With HSE06 on r2SCAN+rVV10 geometries, we obtain for polar orthorhombic (Pca21) HfO2 with uncompensated vacancies on 1.56% of the O sites ((111) film at +2% biaxial strain, Hf32O63 cell, uniform polarization reversal with oxygen crossing the cation planes, through Pbcm) a calculated E_gap (at the transition state) of 3.00 eV.
With HSE06 on r2SCAN+rVV10 geometries, we obtain for monoclinic (P21/c) ZrO2 with Sc on 6.25% of the cation sites and compensating vacancies on 1.56% of the O sites (clamped to the polar phase's (111) plane at 0% biaxial strain, in its own lowest orientation, one quasi-random Zr30Sc2O63 cell) (remark: not checked against measurements; the monoclinic phase is strongly distorted) a calculated E_gap (counting any defect levels) of 5.23 eV.
With HSE06 on r2SCAN+rVV10 geometries, we obtain for La,Ce-codoped polar orthorhombic (Pca2_1) HfO₂ with La on 12.5% and Ce on 6.25% of the cation sites and compensating vacancies on 3.12% of the O sites (zero stress, one Hf₂₆La₄Ce₂O₆₂ special quasirandom structure (SQS)) (remark: not checked against measurements; the polar phase is strongly distorted) a calculated E_gap (counting any defect levels) of 3.40 eV.
Calculations on tetragonal P42/nmc HfO₂ with Al and V substituting 6.25% and 6.25% of the cations, respectively (zero stress, one Hf₂₈Al₂V₂O₆₄ special quasirandom structure (SQS)) with DFT-LDA (remark: not checked against measurements; the tetragonal cell is distorted, and is tetragonal only on average) yield a calculated E_gap (counting any defect levels) of 2.42 eV.
Calculations on Ta/N co-substituted polar orthorhombic ZrO₂, Ta at 12.5% of the cation sublattice and N at 6.25% of the anion sublattice (stress-free, one Zr₂₈Ta₄O₆₀N₄ SQS, homogeneous ferroelectric reversal, oxygen shifting across the cation planes via the Pbcm phase) with HSE06 on r2SCAN+rVV10 geometries yield a calculated E_gap (at the transition state) of 4.46 eV.
With HSE06 on r2SCAN+rVV10 geometries, we obtain for a rhombohedral-stacked WS₂ bilayer in the AbA BcB configuration (under -1% biaxial strain, stacking listed bottom to top, anions in uppercase) (remark: not checked against measurements) a calculated E_gap of 2.14 eV.
With HSE06 on r2SCAN+rVV10 geometries, we obtain for polar orthorhombic (Pca21) ZrO2 with Sc on 6.25% of the cation sites and compensating vacancies on 1.56% of the O sites (stress-free, one quasi-random Zr30Sc2O63 cell, uniform polarization reversal with oxygen crossing the cation planes, through Pbcm) a calculated E_gap (at the transition state) of 4.75 eV.
With r2SCAN+rVV10, we obtain for m-ZrO₂ (P21/c) (epitaxially strained to the (001) plane of the polar phase at -3% biaxial strain, in its own lowest-energy orientation) (remark: not checked against measurements) a calculated E_gap of 4.24 eV.
With HSE06 on r2SCAN+rVV10 geometries, we obtain for wurtzite-type Al₀.₇₅Sc₀.₂₅N with boron substituted on 12.5% of the cation sites (zero stress, one Al₃₀Sc₁₂B₆N₄₈ SQS supercell, best unconstrained minimum-energy path found for switching 48 f.u.) a calculated E_gap (at the transition state) of 3.43 eV.
With HSE06 on r2SCAN+rVV10 geometries, we obtain for wurtzite AlN with Ga on 8.33% of the cation sites (stress-free, one quasi-random Al44Ga4N48 cell, lowest unconstrained path found for polarization reversal in 48 formula units) a calculated E_gap (at the transition state) of 4.88 eV.
Calculations on anatase-phase TiO₂ (epitaxial (001) film with 50% of the strain needed to match SrVO₃, I41/amd symmetry) with DD-PBE0 on r2SCAN+rVV10 geometries (remark: not checked against measurements) yield a calculated E_gap of 3.43 eV.
With HSE06 on r2SCAN+rVV10 geometries, we obtain for polar orthorhombic (Pca21) Hf0.5Zr0.5O2 with Ge on 6.25% of the cation sites (clamped to the polar phase's (001) plane at -3% biaxial strain, in its own lowest orientation, one quasi-random Hf15Zr15Ge2O64 cell) (remark: not checked against measurements) a calculated E_gap (counting any defect levels) of 5.55 eV.
With HSE06 on r2SCAN+rVV10 geometries, we obtain for Sc:GaN (layered hexagonal, held planar, 33.3 cat.% Sc, full dopant columns along [0001]) (no external stress, supercell composition Ga₃₂Sc₁₆N₄₈) (remark: this method missed its lab check) a calculated E_gap (counting any defect levels) of 2.66 eV.
Calculations on a brookite TiO₂ supercell of 8 formula units with 1 Ti replaced by Mg and 1 O removed (lowest-energy configuration found, zero stress, space group P1) with HSE06 on r2SCAN+rVV10 geometries (remark: not checked against measurements; the brookite cell's phonons weren't tested) yield a calculated E_gap of 4.21 eV.
With HSE06 on r2SCAN+rVV10 geometries, we obtain for hafnium- and carbon-doped cubic rocksalt AlN (8.33% of cation sites and 8.33% of anion sites, respectively) (zero stress, one Al₄₄Hf₄C₄N₄₄ special quasirandom structure (SQS)) (remark: this method missed its lab check) a calculated E_gap (counting any defect levels) of 3.17 eV.
With r2SCAN meta-GGA, we obtain for wurtzite-type GaN with erbium substituted on 25% of the cation sites (zero stress, one Ga₃₆Er₁₂N₄₈ special quasirandom structure (SQS)) (remark: the same calculation in HSE06 missed its lab check; 4f levels left out) a calculated E_gap (counting any defect levels) of 2.31 eV.
With HSE06 on r2SCAN+rVV10 geometries, we obtain for magnesium- and titanium-codoped wurtzite AlN, with 16.7% and 16.7% of cation sites occupied, respectively ((0001) epitaxial film, +2% biaxial strain, alloy modeled by one Al₃₂Mg₈Ti₈N₄₈ SQS) (remark: this method missed its lab check) a calculated E_gap (counting any defect levels) of 2.71 eV.
With HSE06 on r2SCAN+rVV10 geometries, we obtain for 50% Zr-substituted polar orthorhombic HfO₂ (Pca21) with layer-by-layer dopant filling of adjacent cation planes normal to b (Hf₁₆Zr₁₆O₆₄ cell at zero stress, most favorable ferroelectric switching path found without constraints in 32 formula units) a calculated E_gap (at the transition state) of 5.74 eV.
With HSE06 on r2SCAN+rVV10 geometries, we obtain for layered hexagonal (held flat) Al0.75Sc0.25N with La on 16.7% of the cation sites (clamped to the wurtzite phase's (0001) plane at -1% biaxial strain, one quasi-random Al28Sc12La8N48 cell) (remark: this method missed its lab check) a calculated E_gap (counting any defect levels) of 2.89 eV.
Calculations on the polar Pca2₁ phase of Hf₀.₅Zr₀.₅O₂ with 6.25 cat.% Ga and compensating vacancies on 1.56% of O sites (zero stress, one Hf₁₅Zr₁₅Ga₂O₆₃ special quasirandom structure (SQS)) with HSE06 on r2SCAN+rVV10 geometries (remark: not checked against measurements) yield a calculated E_gap (counting any defect levels) of 5.14 eV.
Calculations on IrP2 (P21/c) with rev-vdW-DF2 (remark: on a k-mesh that can miss the band edges) yield a calculated E_gap of 0.69 eV. Experimentally, it has an optical gap of 1.1 eV (300 K, direct).
Calculations on the polar Pca2₁ phase of HfO₂ with 12.5 cat.% Y and compensating vacancies on 3.12% of O sites (zero stress, one Hf₂₈Y₄O₆₂ SQS supercell, best unconstrained minimum-energy path found for switching 32 f.u.) with HSE06 on r2SCAN+rVV10 geometries yield a calculated E_gap (at the transition state) of 5.63 eV.
Calculations on dual cation-doped m-Hf₀.₅Zr₀.₅O₂ (P21/c) with Y on 3.12% and Gd on 3.12% of cation sites and charge-compensating vacancies on 1.56% of O sites (zero stress, one Hf₁₅Zr₁₅YGdO₆₃ special quasirandom structure (SQS)) with HSE06 hybrid DFT (remark: not checked against measurements; 4f levels left out) yield a calculated E_gap (counting any defect levels) of 5.35 eV.
With r2SCAN+rVV10, we obtain for layered hexagonal (held flat) GaN with La on 33.3% of the cation sites (clamped to the wurtzite phase's (0001) plane at +2% biaxial strain, one quasi-random Ga32La16N48 cell) (remark: the same calculation in HSE06 missed its lab check) a calculated E_gap (counting any defect levels) of 1.33 eV.
Calculations on tetragonal (P42/nmc) ZrO2 with Ti on 12.5% of the cation sites (clamped to the polar phase's (001) plane at +2% biaxial strain, in its own lowest orientation, one quasi-random Zr28Ti4O64 cell) with r2SCAN+rVV10 (remark: not checked against measurements; the tetragonal cell is distorted, and is tetragonal only on average) yield a calculated E_gap (counting any defect levels) of 3.78 eV.
With r2SCAN meta-GGA, we obtain for tetragonal (P42/nmc) HfO2 with Si on 6.25% of the cation sites (clamped to the polar phase's (111) plane at -1% biaxial strain, in its own lowest orientation, one quasi-random Hf30Si2O64 cell) (remark: not checked against measurements; the tetragonal cell is distorted, and is tetragonal only on average) a calculated E_gap (counting any defect levels) of 5.10 eV.
Calculations on P42/nmc tetragonal HfO₂, Ca on 6.25% of cation sites, compensating O vacancies on 3.12% of O sites (on a (111) polar-phase template at +2% epitaxial strain, in its own energetically favored orientation, one Hf₃₀Ca₂O₆₂ quasirandom configuration) with r2SCAN+rVV10 (remark: not checked against measurements; the tetragonal cell is distorted, and is tetragonal only on average) yield a calculated E_gap (counting any defect levels) of 4.67 eV.
Calculations on perovskite-type BaTiO₃ ((110) film clamped to the lattice of SrRuO3, space group Amm2) with DFT-LDA (remark: not checked against measurements) yield a calculated E_gap of 1.91 eV.
Calculations on Ba-doped, O-deficient anatase TiO₂ (1 Ba_Ti + 1 V_O in 12 f.u.) (lowest-energy configuration found, zero stress, space group P1) with r2SCAN+rVV10 (remark: not checked against measurements; the anatase cell is partly reconstructed) yield a calculated E_gap of 3.01 eV.
Calculations on rutile TiO₂ with 1 Ti replaced by Ba and 1 oxygen vacancy in a supercell of 16 formula units (lowest-energy configuration found, zero stress, space group P1) with DD-PBE0 on r2SCAN+rVV10 geometries (remark: not checked against measurements; the rutile cell is partly reconstructed; the rutile cell can't hold a distortion that may lower it) yield a calculated E_gap of 3.57 eV.
Calculations on wurtzite-type Ga₀.₇₅Sc₀.₂₅N with lutetium substituted on 2.08% of the cation sites (stress-free, one Ga₃₅Sc₁₂LuN₄₈ SQS, homogeneous ferroelectric reversal along the path through the layered-hexagonal nonpolar reference) with HSE06 on r2SCAN+rVV10 geometries yield a calculated E_gap (at the transition state) of 2.73 eV.
Calculations on rutile TiO2 ((100) film strained 50% of the way to the lattice of WO2, space group C2) with DFT (PBEsol) (remark: not checked against measurements) yield a calculated E_gap of 2.01 eV.